First-principles data

## (001)-oriented ordered K0.5Na0.5LaVO4 surface [P21/m]
DFT-r2SCAN results
ionization energy: 2.04 eV

## ThPtSn intermetallic [F-43m], (100) facet
DFT-r2SCAN results
ionization energy: 3.68 eV

## AlSb3 [P63mc], (10-10) surface
r²SCAN+rVV10 results
ionization energy: 4.91 eV

## barium tin oxide Ba5Sn2O9 [C2], (101) facet
DFT-r2SCAN results
ionization energy: 2.72 eV

## thorium oxide ThO2 [P63/mmc], (11-20) facet
r²SCAN+rVV10 results
ionization energy: 2.78 eV

## (110)-oriented trirutile ZnSb2O6 surface
DFT-r2SCAN results
ionization energy: 7.60 eV

## copper hafnium tantalum oxide Cu3Hf2Ta2O12 [Pn-3], (100) facet
r²SCAN+U results
ionization energy: 6.00 eV

## (10-14)-oriented Ba3SiO surface [R-3c]
r²SCAN+rVV10 results
ionization energy: 1.78 eV

## (110)-oriented pyrochlore Ca2Ru2O7 surface
DFT-r2SCAN results
ionization energy: 5.14 eV

## TcO(PO4) [P4/n], (001) facet
DFT-r2SCAN results
ionization energy: 5.91 eV

## (01-12)-oriented ordered Ge0.5Si0.5O2 surface [P3121]
DFT-r2SCAN results
ionization energy: 8.32 eV

## (010)-oriented Cd2SiO4 surface [Pnma]
DFT-r2SCAN results
ionization energy: 6.07 eV

## HgVO3 [P-1], (011) surface
r²SCAN+rVV10 results
ionization energy: 7.82 eV

## (011)-oriented Co2(SeO3)F2 surface [Pnma]
r²SCAN+U results
ionization energy: 6.64 eV

## CaCuP [P63/mmc], (10-12) surface
DFT-r2SCAN results
ionization energy: 3.23 eV

## (10-2)-oriented Ba4Sr4Ca4H5F19 surface [C2]
DFT-r2SCAN results
ionization energy: 4.97 eV

## cadmium beryllium sulfide CdBeS2 [I-42d], (102) facet
r²SCAN+rVV10 results
ionization energy: 6.52 eV

## (11-2)-oriented Ti2B2O7 surface [C2/c]
DFT-r2SCAN results
ionization energy: 7.46 eV

## Cs2Zn3Se4 [Ibam], (001) surface
r²SCAN+rVV10 results
ionization energy: 2.65 eV

## beryllium aluminum oxide Be3Al4O9 [P-1], (121) facet
DFT-r2SCAN results
ionization energy: 6.32 eV

## Mg3(SO4)2(SeO4) [I41/amd], (100) facet
DFT-r2SCAN results
ionization energy: 8.24 eV

## sodium arsenide Na3As [Fm-3m], (111) facet
r²SCAN+rVV10 results
ionization energy: 2.65 eV

## (100)-oriented Ca4ScGaAl2O10 surface [P21/c]
DFT-r2SCAN results
ionization energy: 6.04 eV

## (001)-oriented Sn(AsO4)(OH)·H2O surface [P-1]
DFT-r2SCAN results
ionization energy: 6.52 eV